Simulation summary

Crystal, Space group, Functional, Bulk modulus K [GPa]
InAl2BN4, P-42m, DFT (PBEsol), 210
trigonal ZrSiC2, No. 156, DFT (PBEsol), 165